Computed values

NbZr2O6 (Immm, #71) was studied in WC, where its theoretical band gap equals 0.00 eV.
Within PBEsol, cubic ferrosoferric oxide is found to have a near-Fermi-level density of states (DOS, window half-width ≈ 0.4 eV) of 0.450 states/eV per atom, a spin polarization around the Fermi energy of -74.44 % and a maximum local spin moment of 3.357 μB. Experiment gives it an ordered moment of 4 μB (powder, for Fe, 298 K, A (tetrahedral) site, room temperature uncertain).
InGaSe2 (I4/mcm) was studied in LDA, where its average volume per atom equals 23.6 A^3/atom.
Cu2MgSr2Bi2O8 (I4/mmm, #139) was studied in SevenNet-l3i5 (machine-learned potential) (remark: doubtful: it includes the strain energy of another functional's geometry), where its formation energy equals -1.56 eV/atom.
Within HSE06, hafnium germanate (HfGeO4) (I41md, #109) (on the lattice of HfSnO4) is found to have a theoretical Eg (direct) of 2.556 eV.
Within SevenNet-0+D3(BJ) (machine-learned potential), ordered In0.125Ga0.875Se (P3m1, #156) is found to have an average volume per atom of 25.4 A^3/atom.
A 2D slab of BiSbS3 was studied in PBEsol, where its average nearest-neighbor distance ⟨dNN⟩ equals 2.659 Å, its separation of the outermost nuclei along the surface normal equals 6.538 Å, its cell length a equals 3.924 Å, its b-axis length equals 6.866 Å and its average S-site bond length (first coordination sphere) equals 2.806 Å.
Mn2MgS4 (Fd-3m, #227) was studied in PBE, where its magnetic moment equals 0.58 μ_B/atom.